1. GaCo5Mn4 in P4/mmm: r2SCAN rigidity modulus 112 GPa, Young's modulus 280 GPa
2. V3Zn in Pm-3n, (321) surface: r2SCAN surface energy γ 2.3 J m⁻²
3. Co2Mg3La4(001) in P2/m: r2SCAN surface energy γ 0.7 J m⁻²
4. Au3Cs3As2 in R-3m: r2SCAN+rVV10 formation energy from the elements -0.6 eV/atom